Simulation summary

FeRh$_{3}$Al$_{2}$ intermetallic (#123), ε$_{biax}$ = -1.6% in the (001) plane
functional: rSCAN
net moment: 0.7 μB per atom

MnFeGe (Pmmn)
functional: MACE-MPA-0 (machine-learned potential)
shear modulus (Hill average): 46.40 GPa
Young's modulus (Hill average): 124.7 GPa
Poisson's ratio (Hill average): 0.344
longitudinal speed of sound in a polycrystal: 5.064 km/s
transverse speed of sound in a polycrystal: 2.471 km/s
elastic Debye temperature: 348.3 K

LuPt2Al2 (P4/nmm), +2% uniaxial strain along [110]
functional: WC
computed band gap: 0.0 eV

Ta$_{5}$Mn$_{4}$Ni intermetallic (#123), ε$_{biax}$ = +1% in the (001) plane
functional: r2SCAN
density of states within about 0.2 eV of the Fermi level: 0.587 states/eV per atom
energy relative to the unstrained cell: 3.364 meV/atom
mean in-plane stress, positive in tension: 3.964 GPa

Hf3TaAl2C2 (P-3m1), P-3m1 order with 17% unlike pairs
functional: PBEsol
density of states within about 0.4 eV of the Fermi level: 0.316 states/eV per atom
energy relative to the P3m1 order: 0.224 meV/atom

VW$_{2}$S$_{3}$Se$_{3}$ (#8), ε$_{biax}$ = -1.5% in the (100) plane
functional: mBEEF
density of states within about 0.2 eV of the Fermi level: 0.380 states/eV per atom

O (P42/mnm), at 8 GPa
functional: HSE06+D3
onset of strong absorption (10 per μm): 7.629 eV
reflectance at 589 nm: 3.702 %
refractive index at 589 nm: 1.476
extinction coefficient at 589 nm: 0.000
refractive index at 193 nm: 1.662
extinction coefficient at 193 nm: 0.000
lab value: O2 (solid) at ambient pressure: refractive index = 1.25 (4 K)

niobium vanadium oxide (Nb$_{3}$VO$_{10}$) (#1), ε$_{biax}$ = +1.6% in the (001) plane
functional: r2SCAN
volume: 12 Å³ per atom